* TaN (space group P-6m2), cleavage through a sheet of Mn on Ta sites in the (10-10) plane, WC-type structure, 2.95 Mn per nm² or 1 per 4 primitive cells of the plane, neutral cell, cut between atomic planes 1.70 Å apart, with N outermost on one side and Ta on the other: DFT-r2SCAN (remark: r2SCAN probably overstates the clean faces' magnetism) cleavage stress σ at an opening of 0.25 Å (unrelaxed) 40.0 GPa, cleavage stress σ at an opening of 0.45 Å (unrelaxed) 50.0 GPa, cleavage stress σ at an opening of 0.53 Å (unrelaxed) 50.7 GPa, cleavage stress σ at an opening of 0.65 Å (unrelaxed) 49.3 GPa, cleavage stress σ at an opening of 0.9 Å (unrelaxed) 40.8 GPa, cleavage stress σ at an opening of 1.4 Å (unrelaxed) 13.2 GPa
* Rh (space group Fm3̄m), cleavage on the (311) plane, cut across the 1.15 Å interlayer gap: DFT-r2SCAN (remark: r2SCAN probably overstates the clean faces' magnetism) cleavage stress σ at an opening of 1.05 Å (unrelaxed) 27.5 GPa, cleavage stress σ at an opening of 1.4 Å (unrelaxed) 20.8 GPa, cleavage stress σ at an opening of 1.9 Å (unrelaxed) 12.8 GPa, cleavage stress σ at an opening of 2.6 Å (unrelaxed) 5.57 GPa, cleavage stress σ at an opening of 3.6 Å (unrelaxed) 1.46 GPa